| Formula | Space group | Case | Method | Remark | Result |
|---|---|---|---|---|---|
| monoclinic ordered Sn$_{0.5}$Si$_{0.25}$Ge$_{0.25}$SSe | #5 | - | r2SCAN meta-GGA | - | average of the 4 shortest interatomic distances from the Si site 2.203 Å |
| monoclinic Ba$_4$InNbO$_8$ | #12 | pressurized to 3 GPa | HSE06@PBE | - | calculated direct gap E$_g$,dir 4.744 eV |
| cubic GdNi$_3$B | #221 | - | MACE-MPA-0 (machine-learned potential) | - | modulus of rigidity (Hill average) 22.49 GPa; Hill-averaged Young's modulus 63.86 GPa; C11 240.3 GPa; C12 77.83 GPa; C44 5.70 GPa; Poisson's ratio from the Hill-averaged bulk and shear moduli 0.419 |
| ψ-Au$_3$In$_2$ | - | +2% (0001) biaxial strain | PBE+D3 | - | calculated band gap 0.00 eV |
| orthorhombic HfF$_2$I$_2$ | #65 | - | PBE+D3(BJ) | - | calculated direct gap E$_g$,dir 1.613 eV |
| VFeCl6 | - | sheet, on the lattice of VFeBr6 | DFT (PBEsol) | - | average DOS within approximately ±0.2 eV of the Fermi level 0.840 states/eV per atom; spin polarisation of the electronic states near the Fermi level -100 %; max. atomic spin moment m$_s$ 3.667 μB |
| cubic LiZnP | #216 | +2% (001) biaxial strain | DFT (PBEsol) | - | hole effective mass (harmonic mean over directions) 0.206 mₑ; strain energy 5.325 meV atom⁻¹; mean in-plane normal stress in the tension-positive convention 2.850 GPa |
| tetragonal Ruddlesden-Popper Sr$_3$Hf$_2$O$_7$ | #139 | - | DFT (PBE) | - | electron band mass 0.52 mₑ |
| rhombohedral ordered Sc$_{0.5}$In$_{0.5}$N | #166 | - | SevenNet-0 (machine-learned potential) | - | mean atomic volume 12.3 Å³ per atom |
| rhombohedral YTaS$_2$ | #166 | - | DFT-LDA | - | average DOS within approximately ±0.2 eV of the Fermi level 0.877 states/eV per atom; mean carrier speed at the Fermi energy 3.809 10⁵ m/s |
| LuDyFe4 | F-43m | -2.4% biaxial strain in the (001) plane | DFT (PBEsol) | - | ρ 10.96 g cm⁻³; mean nearest-neighbour distance 2.569 Å; shortest bond length from Dy to its first coordination sphere 2.858 Å; distance from dysprosium to the furthest atom in its first coordination sphere 3.024 Å; relative change in the (001) interplanar spacing 2.712 % |
| tetragonal CoAgAl | #107 | - | rev-vdW-DF2 | doubtful | average DOS within approximately ±0.2 eV of the Fermi level 0.469 states/eV per atom |